Simulation summary

Compound  Symmetry  Case  Theory  Result
chalcopyrite CdSnP2  I-42d  Ca substituting for Cd, 1 in 8  r2SCAN meta-GGA  lattice constant a 5.988 Å; unit cell dimension c 11.58 Å; mean dopant-site bond length (CN = 4) 2.736 Å; change in average atomic volume 1.724 %
tetragonal Rb2TcCl2Br4  I4/mmm  -  SevenNet-l3i5 (machine-learned potential)  V/N 34 Å³ per atom
theta-TaN  P-6m2  Pd substituting for Ta, 12.5% Pd  BEEF-vdW  DOS near E_F (about ±0.4 eV) 0.284 states/eV per atom
orthorhombic Al3PAsSb  C222  N-on-As substitution, N doping level: 8.33%  PBEsol0  calculated widest gap in the density of states around E_F 2.026 eV; calculated HOMO-LUMO energy gap ΔE_HL 2.026 eV